Cs2Sn4Cl5Br5 (Cm, #8) was studied in DFT-PBE, where its incompressibility equals 7 GPa.